Simulation summary

Q: What does r2SCAN give for interstitial O at the Σ5 (310)[001] symmetric tilt grain boundary in θ-CuAl2 (site of lowest segregation energy, one solute atom per 0.91 nm²)?
A: The d_min(O-Al) at the O solute is 1.91 angstrom, the Q_Bader(O solute) is -1.89 e and the oxygen solute atomic volume from Voronoi analysis is 10.6 Å3.

Q: What does r2SCAN give for interstitial O at the metastable form of the coincidence interface of NiAl(110) with N-terminated wurtzite AlN(000-1) (most stable site, one solute atom per 0.93 nm², matched at 8:11 surface cells, rotated by 12.4°, AlN strained by 3.7% and -2.7%) (remark: an idealized interface, with no sites tried inside the AlN; the clean interface may be only metastable)?
A: The d_min(O-Al) at the O solute is 1.83 angstrom, the d_min(O-Ni) at the O solute is 2.04 angstrom, the Q_Bader(O solute) is -1.74 e and the oxygen solute atomic volume from Voronoi analysis is 10.1 Å3.